Zr2FeAl3 (space group #166), neutral point defect Zr_Fe, 24-atom cell, from the pure elements / MACE-MPA-0 (machine-learned potential) / defect formation energy 0.78 eV
BaPbSn2O6 (space group Pmm2), neutral Ba interstitial, 40-atom cell, from the pure elements / MACE-MPA-0 (machine-learned potential) / defect formation energy 3.15 eV